Computed values

crystal  space group  system  functional  computed E_gap [eV]  lab value
trigonal HfMoSi2C4  P3m1  -  HISS  0.00  -
rhombohedral InGa2B2Bi5  R3m  -  HSE12s  0.00  -
orthorhombic Sn2SiGe3  Imm2  -  SOGGA11  0.00  -
tetragonal CaPdGa2Pb  I4mm  -  HSE03  0.00  -
orthorhombic Ag3Al  Cmmm  lattice parameters set to Zn3Al values  r²SCAN+SOC  0.00  -
monoclinic K2HfCl2I4  C2/m  +1.2% axial strain in the [001] direction  GW (G0W0 from r²SCAN)  4.37  -
orthorhombic ordered Hf0.5Zr0.5Ni2B2  Cmmm  -  optB88-vdW  0.00  -
RuIr3  P-6m2  -  hybrid DFT (HSE06)  0.00  -
KNa2POS3  Cm  at 0.5 GPa  DFT (r2SCAN)  3.61  -
CsAgPbF6  P312  on the lattice of CsNaPbF6  CAM-B3LYP  6.04  -
double perovskite Sr2AlTaO6  -  -  r²SCANh  5.03  -
hexagonal diamond Sn  -  -1% (0001) biaxial strain  SCAN  0.00  unstrained Sn (α (gray tin)): band gap = 0.0 eV